Simulation summary

Crystal  Symmetry  Method  Result
C14H8Cl4N2OS  P-1  r2SCAN+rVV10 shifted to the HSE06 gap  refractive index at 589 nm (at 29° from c) 1.72; refractive index at 589 nm (at 17° from a) 1.95; refractive index at 589 nm (at 53° from b) 2.04
Ba3Ir2MgO9  P-3m1  r2SCAN meta-GGA  elastic constant (C11) 265 GPa; elastic constant (C12) 95.3 GPa; elastic constant (C13) 89.1 GPa; elastic constant (C33) 272 GPa; elastic constant (C44) 78.3 GPa; elastic constant (C14) 8.8 GPa